DFT results

cuprite copper(I) oxide, defect pair of an oxygen vacancy and magnesium replacing copper, defect charge of -1; r2SCAN; net Bader charge of one copper atom located 3.0 Å from the centre of the defect 0.25 e; net Bader charge of one copper atom located 3.1 Å from the centre of the defect 0.24 e; net Bader charge of one copper atom located 3.2 Å from the centre of the defect 0.60 e; q_Bader(Cu) averaged over 2 atoms 3.3 Å from the defect center 0.59 e; net Bader charge of one copper atom located 3.4 Å from the centre of the defect 0.24 e; net Bader charge of one oxygen atom located 3.5 Å from the centre of the defect -1.21 e
clean Cu(110), surface Cu atom (bonded to 7 Cu, and to Si of the adsorbate; level with the adsorbate-free surface's top heavy atom) beside the adsorbed product of the step SiH4 → SiH3* + H*, surface coverage 0.93 nm⁻²; r²SCAN on r²SCAN+rVV10 geometries (remark: the product may have lower forms); ground-state q_Bader(Cu) 0.01 e; Cu Bader charge (core-hole state, incl. hole charge) 0.46 e